Hf impurity at the coincidence-matched Cu(111)/Ta(110) (bcc) heterointerface, one solute atom per 0.78 nm², matched at 14:10 surface cells, rotated by 10.2°, Ta strained by 3.1% and -2.7%
functional: r2SCAN
remark: not checked against measurements; an idealized interface, with no sites tried inside the Ta; the conductor would break within itself first
free-surface segregation energy from a substitutional site in bulk Cu (negative if bound) (solute on the Ta fracture surface): 0.61 eV

methylated amorphous SiO2 with 2.8 Si-CH3/nm² and 1.4 OH/nm² (model of SiOCH), reaction O-H* + MoCl5 → O-MoCl4* + HCl at a full inhibitor layer of butylphosphonic acid (bound by BuPO3H2 + OH* → PC4H10O3* + H2O; 0.7 per nm²), 1.45 nm² cell
functional: HSE06-D3(BJ)//r²SCAN+rVV10
remark: not checked against measurements; one patch of a glass that a learned potential made; the slab may have a lower form
transition-state energy (relative to the separated reactants): 1.56 eV
activation barrier (from the adsorbed state): 3.07 eV
shift of the transition-state energy by the inhibitor (inhibited less uninhibited surface, each at its best site): 1.78 eV
reaction energy (from the separated reactants to the adsorbed products): 0.36 eV
reaction energy (from the separated reactants to the separated products): 0.74 eV

the gas-phase addition OsO4 + NH3 → OsO3(NH2)(OH)
functional: transition-state theory with Eckart tunneling on r²SCAN-D4//ωB97X-D3(BJ)
remark: not checked against measurements; may be far slower at low pressure
log10 of the rate constant in cm³ molecule⁻¹ s⁻¹ (100 °C, high-pressure limit): -28.4
log10 of the rate constant in cm³ molecule⁻¹ s⁻¹ (200 °C, high-pressure limit): -25.2
log10 of the rate constant in cm³ molecule⁻¹ s⁻¹ (300 °C, high-pressure limit): -23.0
log10 of the rate constant in cm³ molecule⁻¹ s⁻¹ (400 °C, high-pressure limit): -21.5

Ru(10-11) with an adsorbed PhEt layer, 1.59 nm² cell, PhEt: ethylbenzene
functional: RPBE//rev-vdW-DF2
remark: not checked against measurements
mean adsorption energy per adsorbate (negative if bound) (0.6 per nm²): -0.75 eV
mean adsorption energy per adsorbate (negative if bound) (1.3 per nm²): -0.64 eV
mean adsorption energy per adsorbate (negative if bound) (1.9 per nm²): -0.49 eV
mean adsorption energy per adsorbate (negative if bound) (2.5 per nm²): -0.09 eV

C vacancy near the interface of SiO2 on 4H-SiC(11-20), 2.2 Å into the 4H-SiC from interface 2, at a site bonded to 4 Si
functional: HSE06
remark: one site in one model; shallow levels aren't counted; the defect moves or rebonds away from this site
stable charge with the Fermi level at the VBM of 4H-SiC: 2 e
stable charge with the Fermi level at the CBM of 4H-SiC: 0.00 e

gaseous SiCl3(OPh)⁺, doublet, cation of: trichloro(phenoxy)silane
functional: ωB97X-D3(BJ)
Hirshfeld spin population on the phenoxo ligand: 0.98

F on O's site in amorphous In-Ga-Zn oxide (In:Ga:Zn = 10:1:1)
functional: DD-PBE0
remark: a learned potential made the glass; not checked against measurements
standard deviation over sites of the reaction energy of filling the O vacancy (from ½F2, charge +2 when empty and +1 when filled, Fermi level at the conduction band minimum): 0.37 eV

P-4m2 phase of Si3Ge in which antimony substitutes for 4.17% of the silicon atoms (1.5×10²¹ dopants per cm³), ordered alloy, periodic array of neutral dopants, site beside 2 Si and 2 Ge, at the undoped r2SCAN lattice, site symmetry mm2, no spin-orbit coupling
functional: TASK on r²SCAN geometries
remark: not checked against measurements; another form is close in energy, and other methods may prefer it
number of free electrons per dopant: 1

bond-cleaving attack of HF, accompanied by H3PO4, on the Si–N bond of the Si3N4 cluster model Si(OH)3-NHSiH3 in water, 3 further explicit waters, etchant at 1 mol/L, its parts already together, associative path
functional: LC-ωPBE-D3(BJ)/SMD//B3LYP-D4
remark: this method missed its lab check; the change with temperature is unreliable; ωB97M-V's Si-N barriers are far below those from measured etch rates
log10 of the Eyring rate per bond in s⁻¹ (80 °C, 1 mol/L of preassociated etchant): 4.5
log10 of the Eyring rate per bond in s⁻¹ (160 °C, 1 mol/L of preassociated etchant): 4.0

GeCl4 adsorbed on the hydroxylated α-Al2O3 (0001) surface (15.3 bridging OH nm⁻²), coverage 0.73 per nm², intact
functional: HSE06-D3//r²SCAN+rVV10
remark: not checked against measurements
adsorption energy (negative if bound): -0.61 eV

MoCl4 + SiCl3 → MoCl3 + SiCl4 reaction with all species adsorbed on Si-terminated Mo3Si(110)
functional: optB88-vdW//rev-vdW-DF2
remark: this method puts whole depositions too far uphill
reaction energy (each species adsorbed separately): 0.74 eV

gas-phase reaction MoOCl4 + Si(OCH3)(OSiH3)3 → MoO(OSi(OSiH3)3)Cl3 + CH3Cl, second reactant: a molecular model of a methoxy group; surface modeled: silica
functional: r²SCAN-D4//ωB97X-D3(BJ)
remark: not checked against measurements
activation enthalpy at 298 K (from separated reactants, singlet path): 169.7 kJ/mol